Computed values

Crystal	Space group	Case	Method	Remark	Result	expt.
dissociation of adsorbed AlHI into AlH* and I* on Al-terminated θ-CuAl₂(001)	-	-	RPBE//rev-vdW-DF2	-	activation barrier from the adsorbed reactant 0.19 eV	-
W(110) (clean surface)	-	inhibitor layer of ethanethiol (bound by EtSH → C2H5S* + ½ H2), surface cell area 1.48 nm²	optB88-vdW//r²SCAN+rVV10	r2SCAN+rVV10 missed its lab check on layers' densities and losses	reaction energy per added molecule (from 0 to 0.7 per nm²) -2.44 eV; reaction energy per added molecule (from 0.7 to 1.3 per nm²) -2.46 eV; reaction energy per added molecule (from 1.3 to 2 per nm²) -2.38 eV; reaction energy per added molecule (from 2 to 2.7 per nm²) -2.42 eV; reaction energy per added molecule (from 2.7 to 4 per nm²) -2.37 eV; reaction energy per added molecule (from 4 to 4.7 per nm²) -2.26 eV	-
CaPb₃	Pm-3m, cubic	-	DFT (PBEsol)	the lattice has imaginary phonons at 295 K in one or more functionals	lattice constant a 4.862 Å	a = 4.9 Å (cP4)
GaSb	F-43m, cubic	CTB on (111), rotation twin, 3% tensile strain normal to the plane, including the work done against that constant stress, repeat distance 36 Å	r2SCAN meta-GGA	not checked against measurements; a shift away from the gap comes only from the repetition	computed band gap narrowing 0.000 eV; valence band edge relative to the perfect crystal's 0.010 eV; conduction band edge relative to the perfect crystal's 0.010 eV	-